Calculated properties

HSE06 hybrid DFT run on 4H-SiC, gallium substituting for silicon paired with chlorine substituting for carbon, in its lowest form at each charge (remark: not checked against measurements) finished: Ω_rel at q = 0 = 15.5 Å3, formation energy sensitivity to equibiaxial tensile strain in the (001) plane for the defect with charge 0, ∂E_form/∂ε = -469 meV/%, strain derivative of the defect formation energy for uniaxial stress along [100] (tensile strain positive), charge state 0, minimum over defect orientations = -201 meV/%, strain derivative of the defect formation energy for uniaxial stress along [100] (tensile strain positive), charge state 0, maximum over defect orientations = -154 meV/%